Computed values

LDA run on AlN (wurtzite), In content 25% of all cation sites, adjacent basal planes filled in turn by In, stress-free, Al36In12N48 cell finished: ε_⊥(0) relative to c at fixed strain = 9.28, static dielectric constant along c at fixed strain = 10.17
r²SCAN+rVV10 run on wurtzite AlN co-doped with Mg (25% of cation sites) and Hf (25% of cation sites), stress-free, one quasi-random Al24Mg12Hf12N48 cell finished: ε_⊥(0) relative to c at fixed strain = 9.33, static dielectric constant along c at fixed strain = 14.56
PBEsol run on wurtzite Al0.67Sc0.33N containing 16.7 at.% lutetium relative to total cations, stress-free, one quasi-random Al24Sc16Lu8N48 cell finished: ε_⊥(0) relative to c at fixed strain = 10.72, static dielectric constant along c at fixed strain = 17.15
PBEsol run on wurtzite ZnO with Sr on 16.7% of the cation sites, stress-free, one quasi-random Zn40Sr8O48 cell (remark: not checked against measurements) finished: ε_⊥(0) relative to c at fixed strain = 9.94, static dielectric constant along c at fixed strain = 11.22
HSE06 run on Sc-doped wurtzite GaN (25% of cations replaced), dopants in full columns along [0001], stress-free, Ga36Sc12N48 cell (remark: not checked against measurements) finished: ε_⊥(0) relative to c at fixed strain = 10.09, static dielectric constant along c at fixed strain = 11.79
r2SCAN run on wurtzite GaN co-doped with Be (8.33% of cation sites) and Ti (8.33% of cation sites), stress-free, one quasi-random Ga40Be4Ti4N48 cell (remark: not checked against measurements) finished: ε_⊥(0) relative to c at fixed strain = 10.50, static dielectric constant along c at fixed strain = 12.33
r²SCAN+rVV10 run on wurtzite AlN with Zn on 16.7% of the cation sites and Si on 16.7% of the cation sites, (0001) film at +2% biaxial strain, one quasi-random Al32Zn8Si8N48 cell (remark: not checked against measurements) finished: ε_⊥(0) relative to c at fixed strain = 9.04, static dielectric constant along c at fixed strain = 10.01
LDA run on wurtzite AlN co-doped with Li (8.33% of cation sites) and Ta (8.33% of cation sites), stress-free, one quasi-random Al40Li4Ta4N48 cell finished: ε_⊥(0) relative to c at fixed strain = 9.38, static dielectric constant along c at fixed strain = 14.53
HSE06 run on wurtzite AlN co-doped with Be (4.17% of cation sites) and Zr (4.17% of cation sites), stress-free, one quasi-random Al44Be2Zr2N48 cell finished: ε_⊥(0) relative to c at fixed strain = 8.29, static dielectric constant along c at fixed strain = 10.06
r²SCAN+rVV10 run on wurtzite AlN co-doped with Be (8.33% of cation sites) and Si (8.33% of cation sites), stress-free, one quasi-random Al40Be4Si4N48 cell finished: ε_⊥(0) relative to c at fixed strain = 8.15, static dielectric constant along c at fixed strain = 9.72
LDA run on wurtzite AlN co-doped with Zn (12.5% of cation sites) and Hf (12.5% of cation sites), stress-free, one quasi-random Al36Zn6Hf6N48 cell finished: ε_⊥(0) relative to c at fixed strain = 9.39, static dielectric constant along c at fixed strain = 13.71
LDA run on wurtzite Al0.75Sc0.25N containing 8.33 at.% gallium relative to total cations, (0001) film at +1% biaxial strain, one quasi-random Al32Sc12Ga4N48 cell (remark: not checked against measurements) finished: ε_⊥(0) relative to c at fixed strain = 9.68, static dielectric constant along c at fixed strain = 13.26
r2SCAN run on wurtzite GaN co-doped with Mg (37.5% of cation sites) and W (12.5% of cation sites), stress-free, one quasi-random Ga24Mg18W6N48 cell (remark: not checked against measurements; the gap is narrow, which makes responses unsure) finished: ε_⊥(0) relative to c at fixed strain = 11.79, static dielectric constant along c at fixed strain = 15.43
LDA run on wurtzite AlN with Sc on 25% of the cation sites, (0001) film at -2% biaxial strain, one quasi-random Al36Sc12N48 cell (remark: not checked against measurements) finished: ε_⊥(0) relative to c at fixed strain = 9.21, static dielectric constant along c at fixed strain = 11.43
PBEsol run on wurtzite Al0.67Sc0.33N with Zn on 2.08% of the cation sites and Hf on 2.08% of the cation sites, stress-free, one quasi-random Al30Sc16HfZnN48 cell finished: ε_⊥(0) relative to c at fixed strain = 10.14, static dielectric constant along c at fixed strain = 14.68
r2SCAN run on wurtzite AlN with Zn on 16.7% of the cation sites and Zr on 16.7% of the cation sites, (0001) film at -3% biaxial strain, one quasi-random Al32Zn8Zr8N48 cell (remark: not checked against measurements) finished: ε_⊥(0) relative to c at fixed strain = 9.95, static dielectric constant along c at fixed strain = 12.68
LDA run on wurtzite AlN containing 8.33 at.% boron relative to total cations, (0001) film at -2% biaxial strain, one quasi-random Al44B4N48 cell (remark: not checked against measurements) finished: ε_⊥(0) relative to c at fixed strain = 8.03, static dielectric constant along c at fixed strain = 9.57
r2SCAN run on B-doped wurtzite AlN (16.7% of cations replaced), dopants in full columns along [0001], stress-free, Al40B8N48 cell finished: ε_⊥(0) relative to c at fixed strain = 8.47, static dielectric constant along c at fixed strain = 9.75
LDA run on wurtzite GaN containing 16.7 at.% yttrium relative to total cations, (0001) film at -3% biaxial strain, one quasi-random Ga40Y8N48 cell (remark: not checked against measurements) finished: ε_⊥(0) relative to c at fixed strain = 10.49, static dielectric constant along c at fixed strain = 11.93
r²SCAN+rVV10 run on wurtzite ZnO containing 50 at.% magnesium relative to total cations, (0001) film at 0% biaxial strain, one quasi-random Zn24Mg24O48 cell (remark: not checked against measurements) finished: ε_⊥(0) relative to c at fixed strain = 6.69, static dielectric constant along c at fixed strain = 7.76
HSE06 run on wurtzite ZnO with Mg on 25% of the cation sites, with the dopants filling adjacent basal planes in turn, stress-free, Zn36Mg12O48 cell (remark: not checked against measurements) finished: ε_⊥(0) relative to c at fixed strain = 7.42, static dielectric constant along c at fixed strain = 8.13
r2SCAN run on wurtzite ZnO with Li on 4.17% of the cation sites and Ga on 4.17% of the cation sites, stress-free, one quasi-random Zn44Li2Ga2O48 cell (remark: not checked against measurements) finished: ε_⊥(0) relative to c at fixed strain = 8.74, static dielectric constant along c at fixed strain = 9.61
LDA run on wurtzite AlN with Ge on 12.5% of the cation sites and compensating vacancies on 4.17% of the cation sites, stress-free, one quasi-random Al40Ge6N48 cell finished: ε_⊥(0) relative to c at fixed strain = 8.47, static dielectric constant along c at fixed strain = 10.16
LDA run on wurtzite ZnO containing 66.7 at.% magnesium relative to total cations, (0001) film at -2% biaxial strain, one quasi-random Mg32Zn16O48 cell (remark: not checked against measurements) finished: ε_⊥(0) relative to c at fixed strain = 6.24, static dielectric constant along c at fixed strain = 7.01
PBEsol run on wurtzite GaN containing 16.7 at.% boron relative to total cations, (0001) film at -2% biaxial strain, one quasi-random Ga40B8N48 cell (remark: not checked against measurements) finished: ε_⊥(0) relative to c at fixed strain = 9.70, static dielectric constant along c at fixed strain = 12.00
PBEsol run on AlN (wurtzite), Y content 16.7% of all cation sites, adjacent basal planes filled in turn by Y, stress-free, Al40Y8N48 cell finished: ε_⊥(0) relative to c at fixed strain = 10.14, static dielectric constant along c at fixed strain = 10.82
PBEsol run on wurtzite AlN co-doped with Mg (8.33% of cation sites) and Hf (8.33% of cation sites), (0001) film at +2% biaxial strain, one quasi-random Al40Mg4Hf4N48 cell (remark: not checked against measurements) finished: ε_⊥(0) relative to c at fixed strain = 9.19, static dielectric constant along c at fixed strain = 12.48
LDA run on wurtzite Al0.75Sc0.25N containing 4.17 at.% boron relative to total cations, stress-free, one quasi-random Al34Sc12B2N48 cell finished: ε_⊥(0) relative to c at fixed strain = 9.71, static dielectric constant along c at fixed strain = 13.10
LDA run on wurtzite Al0.83Sc0.17N containing 2.08 at.% indium relative to total cations, stress-free, one quasi-random Al39Sc8InN48 cell finished: ε_⊥(0) relative to c at fixed strain = 9.03, static dielectric constant along c at fixed strain = 11.32
PBEsol run on wurtzite GaN co-doped with Zn (8.33% of cation sites) and Ta (4.17% of cation sites), stress-free, one quasi-random Ga42Zn4Ta2N48 cell (remark: not checked against measurements) finished: ε_⊥(0) relative to c at fixed strain = 10.69, static dielectric constant along c at fixed strain = 11.90
r2SCAN run on wurtzite Al0.67Sc0.33N with La on 16.7% of the cation sites, (0001) film at -3% biaxial strain, one quasi-random Al24Sc16La8N48 cell (remark: not checked against measurements) finished: ε_⊥(0) relative to c at fixed strain = 14.32, static dielectric constant along c at fixed strain = 16.74
PBEsol run on cation-deficient wurtzite ZnO with 4.17% of cation sites vacant to compensate Sn on 4.17% of cation sites, stress-free, one quasi-random Zn44Sn2O48 cell (remark: not checked against measurements; the gap is narrow, which makes responses unsure) finished: ε_⊥(0) relative to c at fixed strain = 10.42, static dielectric constant along c at fixed strain = 14.13